Computed values

compound; space group; case; method; remark; highest Γ-point phonon frequency [cm-1]
PbAgRbF6; No. 149; -; PBEsol; without LO-TO splitting; 465
η-Sn4Au; No. 68; -1.6% equibiaxial strain in (010); r2SCAN; without LO-TO splitting; 141
AlIn3P4; No. 160; lattice fixed to that of In3AlAs4; PBEsol; without LO-TO splitting; 382
Al2Ga3InN6; No. 8; -; HSE06; without LO-TO splitting; 767
Au4PdSn3; Pmm2; -; HSE06; without LO-TO splitting; 165
ZnCu2Zr; No. 225; -; PET-OMAD-S (machine-learned potential); without LO-TO splitting; 224
RuOsP4; No. 10; -; PET-MAD-S 1.6 (machine-learned potential); without LO-TO splitting; 503
boron trisulfide (B2S3); No. 36; uniaxial [100] strain of +1%, laterally clamped; PBEsol; without LO-TO splitting; 709
Zr2Lu3YP6; No. 38; -0.75% equibiaxial strain in (010); PBEsol; without LO-TO splitting; 364
Sn3S5Te; P31m; -; r2SCAN+rVV10; without LO-TO splitting; 325
PbTi2; No. 194; -; vdW-DF3-opt2; without LO-TO splitting; 260
Al5P2Sb3; No. 119; -; r2SCAN; without LO-TO splitting; 411